We ran PBEsol on HfNb₂N [No. 129] (+1% equibiaxial strain in (001)) and found that its wavenumber of the lowest-lying optical phonon at the Brillouin zone centre (negative if imaginary) is 72.84 cm⁻¹.